Calculated properties

We ran DD-PBE0 on HSE06 geometries on Ni on Ti's site in rutile TiO2 (P42/mnm) (charge +1, spin 1/2, about C1 symmetry, nucleus: Ti with 6 O at 1.80 to 2.19 Å, 2.19 Å from the atom with the most spin) (remark: this charge is never the stable one; the ground state is unsure) and found that its Voronoi atomic spin population ρ is -0.015 electrons.
When a Zn atom (bonded to 4 O and 1 H; to 4 O without the defect; 2.20 Å from the defect) at an O vacancy holding two H (charge 0; as two H on metals; the missing O was bonded to 2 Ga and 1 Zn; nearest metals Ga at 1.7 Å, Zn at 2.6 Å, Ga at 2.6 Å, Ga at 3.1 Å and Ga at 3.1 Å) in amorphous In-Ga-Zn oxide (In:Ga:Zn = 1:2:1) is calculated with r2SCAN meta-GGA (remark: such values missed their lab check; a learned potential made the glass; includes a lasting rearrangement of the glass; the sign means little, as η is near 1), the nuclear quadrupole coupling constant C_Q of ⁶⁷Zn is -33.5 MHz and the quadrupolar asymmetry parameter η_Q is 0.97.
When H interstitial near the HfO2–Ge(001) interface (2.3 Å into the Ge from interface 2, lower (001) face of Ge against HfO2, bonded to 2 Ge at charge +1 and to 1 Ge at charge -1) is calculated with HISS (remark: one site in one model; a metastable level in HSE06; the same calculation in HSE06 missed its lab check), the trap energy E_T − E_V for the +1/0 transition, referenced to the Ge valence band is 0.58 eV.
When 2H-MoS2 (space group P63/mmc) with N replacing 1.56% of the S atoms (5.8×10²⁰ cm⁻³) (layered bulk, neutral dopants in a periodic supercell, undoped r2SCAN+rVV10 lattice parameters, without SOC) is calculated with TASK on r2SCAN+rVV10 geometries (remark: the same calculation in HSE06 missed its lab check), the optical effective mass along c of the undoped host in the rigid-band approximation at the same hole concentration is 1.05 mₑ and the Drude optical mass transverse to c for the rigid valence bands of the undoped host with the same number of holes is 0.727 mₑ.
When the aqueous half-reaction [Ru(NH3)6(H2O)]⁴⁺ + e⁻ ⇌ [Ru(NH3)6]³⁺ + H2O is calculated with r2SCAN-D4/SMD//B3LYP-D4 with 12 explicit outer waters (remark: the method's mean absolute error on like measurements is 0.30 V), the standard half-cell reduction potential versus SHE is 1.55 V.
We ran r2SCAN on HSE06 geometries on the La_Al-Zr_Al complex in α-alumina (No. 167) (charge 0, spin 1/2, about C3 symmetry, nucleus: Zr with 6 O at 2.08 to 2.13 Å, part of the defect and with the most spin) (remark: hardly checked against measurements for such a metal; much of the isotropic part may be the PAW potential's error; the isotropic part is numerically unsure by about 3 MHz; the orbital term is left out, and may be large; the isotropic part lacks core polarization; in a test radical the isotropic part was over 25% off the all-electron value) and found that its a_iso(⁹¹Zr) is 59.8 MHz.
We ran HSE06 + a hydrogenic model with r2SCAN's band mass on K_Pb in tetragonal lead titanate (remark: the host's gap is unsure; not checked against measurements) and found that its acceptor ionization energy (0/-) is 0.00 eV and its transition level ε(0/-) measured down from the CBM is 3.12 eV.
We ran DLPNO-CCSD(T)/CBS//B3LYP-D4 plus ωB97M-V/SMD solvation on the aqueous cleavage of the Si-N bond of Si(NH2)3-NH2 (a cluster model of silicon nitride) by OH⁻ (2 further explicit waters, etchant at 1 mol/L, associative path) (remark: this method missed its lab check) and found that its G(reactant complex) − G(separated reactants) at 25 °C is 27.8 kJ mol⁻¹, its Gibbs free energy of the first transition state (Si-O bond formation and H transfer) relative to the separated reactants at 25 °C is 73.7 kJ mol⁻¹, its ΔG(INT1, adduct) at 25 °C relative to separated reactants is 38.8 kJ mol⁻¹, its ΔG(IM2) relative to isolated reactants (adduct, T = 25 °C) is 25.8 kJ mol⁻¹, its ΔG(separated reactants → Si-N cleavage TS3) at 25 °C is 34.5 kJ mol⁻¹ and its ΔG_PC relative to isolated reactants (T = 25 °C) is -32.5 kJ mol⁻¹.
When the Ga_Hf-N_O complex in HZO (HfZrO4) (No. 7) (polar orthorhombic phase, Hf and Zr in alternate (001) planes, charge -1, spin 1/2, on the O site with 2 Hf and 1 Zr at a mean 2.11 Å, about C1 symmetry, nucleus: Ga with 1 N at 1.95 Å and 5 O at 2.00 to 2.15 Å, part of the defect, 1.95 Å from the atom with the most spin) is calculated with r2SCAN on HSE06 geometries (remark: this charge is never the stable one), the ⁶⁹Ga quadrupole coupling constant is -26.7 MHz and the Voronoi atomic spin population ρ is -0.008 electrons.
When cleavage along a (100) plane doped with Si at Ge sites in germanium (Ge) (No. 227) (1.55 Si atoms/nm² (1 per 4 primitive surface cells), charge-neutral supercell, cleaved between atomic layers 1.42 Å apart) is calculated with PBEsol on rescaled r2SCAN geometries (remark: not checked against measurements; may be of another magnetic state; the clean faces are a reconstruction, which may need heat to form), the change in relaxed cleavage energy per silicon atom (energy of segregation from the crystal to the cleaved surface, negative means embrittlement) is 0.21 eV, the relative change in relaxed work of separation with respect to the pure crystal is 2.8 % and the ideal work of separation to form two relaxed surfaces is 1.989 J/m^2.
We ran r2SCAN + transition-state theory with a kT/h prefactor on a Si DB backed by three O atoms near the Si0.75Ge0.25(110)/SiO2 interface, Si0.75Ge0.25 strained to Si (4.3 Å into the amorphous SiO2 from interface 2, total charge 0, reaction: Si-Cl + H2O → Si-OH + HCl) (remark: one path at one site in one model; an end point may not be fully relaxed; not checked against measurements) and found that its base-10 logarithm of the zero-point-corrected forward rate in s⁻¹ at 125 °C is 0.5, its base-10 logarithm of the zero-point-corrected forward rate in s⁻¹ at 400 °C is 5.8, its log10(k_reverse [s⁻¹]) at 125 °C, incl. ZPE is 5.3 and its log10(k_reverse [s⁻¹]) at 400 °C, incl. ZPE is 8.7.
We ran r2SCAN on HSE06 geometries on the Na_Mg-V_Mg complex in rock-salt magnesium oxide (charge +1, spin 2, about C2v symmetry, nucleus: O with 6 Mg at 2.06 to 2.14 Å, 5.83 Å from the atom with the most spin, mean of 2 alike) and found that its ¹⁷O NQCC is -0.76 MHz and its Voronoi atomic spin population ρ is 0.042 electrons.
When the removal of one surface atom as SiBr4(g) on Si(111)-(2×2) adatom/rest-atom model + 3.9 HBr/nm² (adsorbed on the bare surface) (1.53 nm² slab cell) is calculated with r2SCAN+rVV10 (remark: not checked against measurements; a rebuilt layer, which a real surface needn't reach; an upper bound), the E_rem, lowest value among the sites found, any ligands sourced from the surface is 4.70 eV.
We ran ωB97M-V/SMD//B3LYP-D4 with no outer waters on the aqueous conversion of [Mn(SO4)2(H2O)4]²⁻ (octahedral, sextet, ligand bound by 2 sulfuryl O) to [Mn(SO4)2(H2O)3]²⁻ (octahedral, sextet, ligand bound by 3 sulfuryl O) (balanced by liquid water; ligand, in any protonation state: sulfate) (remark: not checked against measurements) and found that its ΔG° at 25 °C is 4.6 kJ mol⁻¹.
We ran B3LYP-D4/C-PCM on the second transition state in the aqueous cleavage of the Sn-O bond of Sn(OH)3-OSn(OH)3 (a cluster model of SnO2) by H3PO4 (3 further explicit waters, etchant at 1 mol/L, a path on which the metal first binds the new group; at this point: Sn-O breaks) and found that its length of the Sn–O bond to the leaving group is 3.432 angstrom and its modulus of the imaginary frequency ω_i is 69 1/cm.
When the step MoCl5* + SiI3* → MoCl4* + SiClI3* on the Mo/Si-terminated (110) facet of tetragonal MoSi2 is calculated with rev-vdW-DF2 (remark: this method missed its lab check), the activation barrier with respect to the separately adsorbed reactants is 1.07 eV.
When the gas-phase ligand exchange PtF6 + SiH3N(CH3)2 → Pt(N(CH3)2)F5 + SiH3F is calculated with PW6B95-D3(BJ)//ωB97X-D3(BJ) (remark: not checked against measurements; one step's saddle wasn't found in DFT; strong spin-orbit coupling is left out), the H(TS) − H(separated reactants) at 298 K for triplet step 2 of 2 is -224.1 kJ mol⁻¹.
When the band of the O-H stretch of weakly hydrogen-bonded OH bonded to Si (the lower in wavenumber of 2 such; 2 modes per cell) at the reacting site before the step O-H* + SiMe3(NC4H8) → O-SiMe2(NC4H8)* + CH4 on hydroxylated α-cristobalite SiO2(101) (single silanols, 4.9 OH/nm²) (1.6 nm² per periodic cell) is calculated with DFT (PBEsol) (remark: not checked against measurements; rough, from few k-points), the IR intensity per cell summed over both in-plane directions is 1100 km/mol.
When an In atom (bonded to 5 O at 2.08 to 2.19 Å; 2.7 Å from the defect's centre; 3.5 Å into the amorphous In2O3 from the interface) at interstitial H (charge +1; 2.1 Å into the amorphous In2O3 from the interface) in a stack of bilayer of a-HfO2 on top of a-In2O3 is calculated with PBEsol ΔSCF on HSE06 geometries (remark: atoms' shifts narrowly missed their lab check; one small model of the interface), the In 3d core-level shift with respect to the mean binding energy in the interior of a-In2O3 without the defect is 0.31 eV, the initial-state contribution to the In 3d core-level shift relative to the mean line position inside defect-free amorphous In2O3 is 0.30 eV and the final-state relaxation component of the indium 3d photoemission shift from the average line inside the amorphous In2O3 before the defect is introduced is 0.01 eV.
We ran BEEF-vdW on rev-vdW-DF2 geometries on an ordered monolayer of the carboxylic acid C13H10O2 (R-COOH → RCOO* + ½ H2, R = biphenyl-4-yl) on clean platinum (111) surface (molecules packed at 3.75 per nm², 1 to a cell) (remark: not checked against measurements) and found that its reaction energy per molecule relative to the uncoated surface and gas-phase molecules (negative = favorable) is -0.37 eV and its bare-surface work function Φ_0 is 5.92 eV.
When the Mg_Ga-O_P complex in zinc-blende gallium phosphide (No. 216) (charge -1, spin 1/2, about Cs symmetry, nucleus: O with 2 Ga at 1.94 Å and 1 Mg at 2.00 Å, part of the defect, 2.89 Å from the atom with the most spin) is calculated with HSE06 hybrid DFT, the Fermi contact hyperfine coupling a_iso of ¹⁷O is -128 MHz, the ¹⁷O dipolar hyperfine coupling T (A∥ = a_iso + 2T) is -8.51 MHz, the ¹⁷O NQCC is -5.55 MHz, the electric field gradient asymmetry parameter is 0.83, the Voronoi atomic spin population ρ is 0.094 electrons and the s-orbital spin population in the atom's PAW sphere is 0.014 electrons.
When an O vacancy near the interface of amorphous HfO2 on amorphous SiO2 (model 2) (2.6 Å into the amorphous HfO2 from interface 1, total charge 0, reaction: the O vacancy + H2 → 2 H on its cations) is calculated with r2SCAN+rVV10 (remark: one path at one site in one model; the products have a lower arrangement; not checked against measurements), the reverse activation energy is 2.41 eV and the ΔE_rxn is -1.78 eV.
We ran r2SCAN meta-GGA on interstitial Pt in amorphous Mo2C (atom relaxed after insertion at the largest voids, unweighted mean over sites) (remark: a learned potential made the glass) and found that its Pt Bader charge at the local minimum is -0.94 e, its QTAIM atomic volume of Pt at the equilibrium position is 18.4 Å^3, its magnetic moment of Pt at its equilibrium site is 0 Bohr magnetons and its nearest-neighbour distance from Pt at its equilibrium position is 2.25 angstrom.
We ran r2SCAN+rVV10 on the reaction Si-C + CH3OH → Si-OCH3 + H-C of one molecule with one Si-C bond in a-SiOCN (11 at.% H, Si40O40N18C10H14 supercell) (for one representative 1.84 Å Si–C bond, attacked Si coordinated by 1 O and 3 C, leaving C by 2 H and 2 Si, at 105°, 109° and 114° to the breaking bond) (remark: this method missed its lab check on reaction energies; the glass is a bond-switching model) and found that its reaction energy relative to the gas-phase molecule and the pristine glass (negative = exothermic) is 0.58 eV.